DFT results

crystal & case & theory & remark & Gibbs energy of the transition state relative to the separated reactants (2 Ge-O bonds form, Ge-Ge breaks, O-O breaks and H transfer, 25 °C) [kJ/mol] \\
\hline
H2O2 oxidation of the Ge–Ge linkage of GeH2(GeH3)-GeH3 (a molecular model of germanium) in water & concerted (one-step) oxidation with 1 M etchant and no further explicit water molecules & ωB97M-V/SMD//B3LYP-D4 & this method missed its lab check; a closed shell was kept, though an open one is lower; probably too high, as this functional overestimates saddles with a long O-O bond & 188.6 \\